First-principles data

* Re2TlKO8 (P21, No. 4): DFT-r2SCAN ε_∞ 2.89, frequency of the lowest Γ-point optical mode 21 cm-1, frequency of the highest optical mode at the Γ point (LO–TO splitting included) 1000 cm-1
* Mg3K2Te4 (P1, No. 1): DFT-r2SCAN ε_∞ 4.58
* ordered K0.25Na2.75AlF6 (R3, No. 146): DFT-r2SCAN ε_∞ 1.83, frequency of the lowest Γ-point optical mode 55 cm-1, frequency of the highest optical mode at the Γ point (LO–TO splitting included) 676 cm-1, average polar-mode frequency ⟨ω⟩ 89 cm-1
* Gd2Si2O7 (C2/m, No. 12): HSE06, on the structure from r²SCAN ε_∞ 3.03
* Li5Sc4WIr4CuSn5 (I-4): r²SCANh ε_∞ 17.06, frequency of the lowest Γ-point optical mode 94 cm-1, frequency of the highest optical mode at the Γ point (LO–TO splitting included) 422 cm-1
* Ba5Si8O21 (C2/c): PBE0 ε_∞ 2.57, frequency of the lowest Γ-point optical mode -56 cm-1, frequency of the highest optical mode at the Γ point (LO–TO splitting included) 1212 cm-1
* InSbO3 (Pnma): r²SCANh ε_∞ 5.10, frequency of the lowest Γ-point optical mode 84 cm-1, frequency of the highest optical mode at the Γ point (LO–TO splitting included) 674 cm-1
* tetragonal ReCsO4 (I41/a, No. 88): r²SCANh ε_∞ 2.50, frequency of the lowest Γ-point optical mode 33 cm-1, frequency of the highest optical mode at the Γ point (LO–TO splitting included) 1021 cm-1
* YTlO3 (P-3c1, No. 165): DFT-r2SCAN ε_∞ 4.89, frequency of the lowest Γ-point optical mode -164 cm-1, frequency of the highest optical mode at the Γ point (LO–TO splitting included) 590 cm-1
* SrTa2O6 (P-31m): DFT-HSE06 ε_∞ 3.55, frequency of the lowest Γ-point optical mode 25 cm-1, frequency of the highest optical mode at the Γ point (LO–TO splitting included) 782 cm-1
* RuBi2Te4 (R-3m, No. 166): DFT-r2SCAN ε_∞ 36.09
* GaLaN2 (P212121, No. 19): DFT-r2SCAN ε_∞ 7.58, frequency of the lowest Γ-point optical mode 45 cm-1, frequency of the highest optical mode at the Γ point (LO–TO splitting included) 655 cm-1, average polar-mode frequency ⟨ω⟩ 202 cm-1
* Sn2Y3SbTe8 (C2/m, No. 12): DFT-r2SCAN ε_∞ 12.07
* Bi3S4Cl (P21/m): DFT-r2SCAN ε_∞ 8.82, frequency of the lowest Γ-point optical mode 10 cm-1, frequency of the highest optical mode at the Γ point (LO–TO splitting included) 309 cm-1, average polar-mode frequency ⟨ω⟩ 14 cm-1
* MgLa2O4 (P42/ncm, No. 138): DFT-r2SCAN ε_∞ 4.45, frequency of the lowest Γ-point optical mode 76 cm-1, frequency of the highest optical mode at the Γ point (LO–TO splitting included) 697 cm-1, average polar-mode frequency ⟨ω⟩ 189 cm-1
* TiNiNa2O4 (P2/c, No. 13): HSE06, on the structure from r²SCAN+U ε_∞ 3.85
* orthorhombic W3Lu2O12: DFT-r2SCAN ε_∞ 2.75, frequency of the lowest Γ-point optical mode 30 cm-1, frequency of the highest optical mode at the Γ point (LO–TO splitting included) 1023 cm-1
* Ti2La2O7 pyrochlore: DFT-r2SCAN ε_∞ 5.59, frequency of the lowest Γ-point optical mode -100 cm-1, frequency of the highest optical mode at the Γ point (LO–TO splitting included) 716 cm-1
* BiSbB6O12 (P2, No. 3): r²SCANh ε_∞ 3.19, frequency of the lowest Γ-point optical mode 62 cm-1, frequency of the highest optical mode at the Γ point (LO–TO splitting included) 1549 cm-1
* Ti2Cu3Na6GeO12 (P-1, No. 2): HSE06, on the structure from r²SCAN+U ε_∞ 3.87
* TiLaO2N (I212121, No. 24): DFT-r2SCAN ε_∞ 7.71, frequency of the lowest Γ-point optical mode -64 cm-1, frequency of the highest optical mode at the Γ point (LO–TO splitting included) 888 cm-1
* orthorhombic ScLaO3: DFT-r2SCAN ε_∞ 4.63, frequency of the lowest Γ-point optical mode 92 cm-1, frequency of the highest optical mode at the Γ point (LO–TO splitting included) 669 cm-1, average polar-mode frequency ⟨ω⟩ 178 cm-1
* Ba7SrCaSi12O15C6N20 (P1, No. 1): PBE0 ε_∞ 2.98, frequency of the lowest Γ-point optical mode 17 cm-1, frequency of the highest optical mode at the Γ point (LO–TO splitting included) 2361 cm-1
* Ca3MgB8O16 (P21): DFT-r2SCAN ε_∞ 2.75, frequency of the lowest Γ-point optical mode 66 cm-1, frequency of the highest optical mode at the Γ point (LO–TO splitting included) 1483 cm-1